PW91 predicts that the (001) surface of PdCu3As2 (P-4m2) (17.7 Å film) has an electronic density of states near the Fermi level (within about 0.2 eV) of 0.425 states/eV per atom.

PBEsol gives the Ag(001) surface (film 12.2 angstroms in thickness) an electronic density of states near the Fermi level (within about 0.2 eV) of 0.278 states/eV per atom.

PBEsol predicts that AlCu (R-3m, no. 166) has an electronic density of states near the Fermi level (within about 0.2 eV) of 0.309 states/eV per atom and a mean magnitude of the group velocity on the Fermi surface of 9.596 10⁵ m/s.

PBE gives a thin (001)-oriented layer of CuAuSn (around 13 angstroms thick, outermost tin swapped out for indium) an electronic density of states near the Fermi level (within about 0.2 eV) of 0.403 states/eV per atom.

PBE gives the PtCuAl3(11-20) surface (P3m1, no. 156) (film 8.5 angstroms in thickness) an electronic density of states near the Fermi level (within about 0.2 eV) of 0.312 states/eV per atom.

PBE predicts that the Ta2Mo3(010) surface (Fmmm, no. 69) (film 6.9 angstroms in thickness) has an electronic density of states near the Fermi level (within about 0.2 eV) of 1.024 states/eV per atom.

revPBE predicts that the RuRh(11-20) surface (R-3m, no. 166) (film 4.0 angstroms in thickness) has an electronic density of states near the Fermi level (within about 0.2 eV) of 1.475 states/eV per atom.

r2SCAN predicts that ZrSi2 (Fddd, no. 70) has an electronic density of states near the Fermi level (within about 0.2 eV) of 0.309 states/eV per atom.

r2SCAN predicts that the RuNiCu(110) surface (I4mm, no. 107) (film 3.7 angstroms in thickness) has an electronic density of states near the Fermi level (within about 0.2 eV) of 1.407 states/eV per atom.

LDA predicts that InGaAsSb (R3m, no. 160) has an electronic density of states near the Fermi level (within about 0.2 eV) of 0.108 states/eV per atom.

LDA gives a 2D form of ZrSnS2Se2 (Pm, no. 6) (1 monolayer) an electronic density of states near the Fermi level (within about 0.2 eV) of 0.192 states/eV per atom.

PBE gives the CoCuSn2(10-10) surface (P-3m1, no. 164) (film 10.3 angstroms in thickness) an electronic density of states near the Fermi level (within about 0.2 eV) of 0.723 states/eV per atom.

PBE+D3(BJ) gives a 2D form of Hf2Se3Te (Cm, no. 8) (layer count 2) (remark: doubtful) an electronic density of states near the Fermi level (within about 0.2 eV) of 0.105 states/eV per atom.

r2SCAN gives the (100) surface of LaPd2Sb2 (P4/nmm) (6.9 Å film) an electronic density of states near the Fermi level (within about 0.2 eV) of 0.452 states/eV per atom.

PBEsol predicts that the marcasite-type NiSb2(010) surface (film 6.3 angstroms in thickness) has an electronic density of states near the Fermi level (within about 0.2 eV) of 0.906 states/eV per atom.

optB86b-vdW predicts that TiPtSi2 (Pmc21, no. 26) has an electronic density of states near the Fermi level (within about 0.2 eV) of 0.603 states/eV per atom.

WC gives a thin (001)-oriented layer of Co2CuAl (~8 Å thick, indexed on the ordered crystal's axes, outermost Al replaced by In) an electronic density of states near the Fermi level (within about 0.2 eV) of 0.976 states/eV per atom, a DOS spin polarization near E_F of -53.27 % and a largest local magnetic moment (spin contribution) of 1.447 μB.

LDA predicts that a thin (010)-oriented layer of TiRe (t_film ≈ 9 Å, surface ∥ parent {110}_cubic, outermost Ti → Al) has an electronic density of states near the Fermi level (within about 0.2 eV) of 0.752 states/eV per atom.

r2SCAN predicts that the CoNiSi4(100) surface (Pmmn, no. 59) (film 7.6 angstroms in thickness) has an electronic density of states near the Fermi level (within about 0.2 eV) of 0.390 states/eV per atom.

PBE predicts that the ZrTiN2(010) surface (Pmmn, no. 59) (film 8.8 angstroms in thickness) has an electronic density of states near the Fermi level (within about 0.2 eV) of 0.415 states/eV per atom.

PBEsol predicts that a thin (110)-oriented layer of TiO2 (around 12 angstroms thick, outermost oxygen swapped out for sulfur) (remark: doubtful) has an electronic density of states near the Fermi level (within about 0.2 eV) of 0.176 states/eV per atom.

PBEsol predicts that CeNi2B2C (I4/mmm, no. 139) has an electronic density of states near the Fermi level (within about 0.2 eV) of 0.976 states/eV per atom.

optB88-vdW gives the TiNbN2(001) surface (I41/amd, no. 141) (film 4.3 angstroms in thickness) an electronic density of states near the Fermi level (within about 0.2 eV) of 0.705 states/eV per atom.

PBE predicts that the CoCdAs(100) surface (P4/nmm, no. 129) (film 10.0 angstroms in thickness) has an electronic density of states near the Fermi level (within about 0.2 eV) of 0.779 states/eV per atom, a DOS spin polarization near E_F of 3.16 % and a largest local magnetic moment (spin contribution) of 0.293 μB.

PBEsol gives the Ni2GeSi(010) surface (P21/m, no. 11) (film 5.1 angstroms in thickness) an electronic density of states near the Fermi level (within about 0.2 eV) of 0.546 states/eV per atom.

PBEsol predicts that RuNbO4 (Cmmm) has an electronic density of states near the Fermi level (within about 0.2 eV) of 0.694 states/eV per atom.

PBEsol gives the (11-20) surface of CoNiCu (P3m1) (6.2 Å film) an electronic density of states near the Fermi level (within about 0.2 eV) of 1.142 states/eV per atom, a DOS spin polarization near E_F of -69.92 % and a largest local magnetic moment (spin contribution) of 1.837 μB.

PBEsol predicts that AuInTe2 (P3m1) has an electronic density of states near the Fermi level (within about 0.2 eV) of 0.242 states/eV per atom, a mean magnitude of the group velocity on the Fermi surface of 3.310 10⁵ m/s, a G_H of 10.91 GPa, a modulus of elasticity (Hill average) of 30.44 GPa, a c11 of 70.95 GPa and a c12 of 52.13 GPa.

PBE gives the PtNi3(001) surface (C2/c, no. 15) (film 5.5 angstroms in thickness) an electronic density of states near the Fermi level (within about 0.2 eV) of 1.621 states/eV per atom, a DOS spin polarization near E_F of -74.92 % and a largest local magnetic moment (spin contribution) of 0.849 μB.

r2SCAN+rVV10 gives the (001) surface of rock-salt YS (Fm-3m) (13.8 Å film) an electronic density of states near the Fermi level (within about 0.2 eV) of 0.388 states/eV per atom.

LDA predicts that the (001) surface of NbH (I4/mmm) (5.9 Å film) has an electronic density of states near the Fermi level (within about 0.2 eV) of 0.988 states/eV per atom.

LDA predicts that a 2D form of TiSnSe4 (P2/m, no. 10) (layer count 2) has an electronic density of states near the Fermi level (within about 0.2 eV) of 0.238 states/eV per atom.